Calculated properties

Formula & Space group & Method & D(E) averaged from about 0.4 eV below to about 0.4 eV above E$_F$ [states/eV per atom] \\
\hline
tetragonal GaAlSc$_6$O & #119 & OFR2 & 0.990 \\
cubic Zn$_4$Pt$_4$RhIr$_3$Hf$_4$ & #215 & SCAN+rVV10 & 0.484 \\
orthorhombic Zn$_4$CuIr$_3$ & #65 & DFT (LDA) & 0.438 \\
tetragonal NiCuIr$_4$W$_2$ & #129 & DFT (r2SCAN) & 0.631 \\